Calculated properties

compound & symmetry & case & theory & remark & result \\
\hline
ZnFeP2O7 & P1 & - & GGA-PBEsol & - & compression modulus 81 GPa \\
Sc4ZrCu & P4/mmm & - & r2SCAN meta-GGA & - & average volume per atom 22 A^3/atom \\
Ca2MgO4V & Cmmm & - & GGA-PBEsol & not the ground state & v_L (polycrystal) 8.106 km s⁻¹; isotropic aggregate V_S 4.759 km s⁻¹; Debye temperature Θ_D from the average sound velocity 693.8 K \\
AlB4P4Sb & I-4 & - & LAK & doubtful: it includes the strain energy of another functional's geometry & heat of formation -0.2 eV atom⁻¹ \\
AlCoLiV & F-43m & - & GGA-PBEsol & - & maximum zone-centre vibrational frequency of the computational cell 539.4 cm^-1 \\
SrIr3Ga2 & P6/mmm & - & PET-OMAD-S (machine-learned potential) & - & lowest zone-centre optic mode frequency (negative when imaginary) 33.06 cm^-1 \\
BiBr2H & P6_3/mmc & in the unit cell of YHBr2 & rVV10 & - & calculated direct gap E_g,dir 0.841 eV \\
BeOsSn & I4mm & - & N12 & - & VRH shear modulus G 115.0 GPa; E_Hill 284.6 GPa; elastic tensor component C11 342.5 GPa; elastic tensor component C12 115.3 GPa; elastic tensor component C13 115.0 GPa; elastic tensor component C33 262.0 GPa \\
O3-NaCoO2 & R-3m & +2% biaxial strain in the (0001) plane & HSE06 hybrid DFT & - & calculated direct gap E_g,dir 4.168 eV \\
Ca2FP & Pmmn & +3% (001) biaxial strain, out-of-plane dimension fixed & r²SCANh & - & calculated direct gap E_g,dir 2.164 eV; energy relative to the unstrained structure 16.42 meV atom⁻¹; average of the two in-plane principal stresses (tension taken as positive) 3.873 GPa \\
CaGa2O7Sb2 & R32 & - & RS-DDH & - & calculated direct gap E_g,dir 5.541 eV \\
ordered Hf0.5Zr1.5Au & P4mm & - & PET-OMAD-S (machine-learned potential) & - & elastic tensor component C44 69.95 GPa; Hill-averaged Poisson ratio 0.378; v_L (polycrystal) 3.776 km s⁻¹; isotropic aggregate V_S 1.671 km s⁻¹; Debye temperature Θ_D from the average sound velocity 205.7 K \\
MgOY3 & Pm-3m & - & GGA-PBEsol & - & electronic DOS in a window of about ±0.2 eV centered on the Fermi energy 0.654 states/eV per atom; VRH shear modulus G 50.99 GPa; E_Hill 124.2 GPa; elastic tensor component C11 133.4 GPa; elastic tensor component C12 43.62 GPa; elastic tensor component C44 55.51 GPa \\
Al3BN3Sb & P3m1 & - & GGA-PBEsol & - & heat of formation -0.7 eV atom⁻¹ \\
AcAgOS & P4/nmm & in the unit cell of AcAgOSe & r2SCAN meta-GGA & - & lowest zone-centre optic mode frequency (negative when imaginary) 19.67 cm^-1 \\
Au3SF2 & Immm & +0.8% uniaxial strain along [100] & vdW-DF2 & - & average volume per atom 19 A^3/atom \\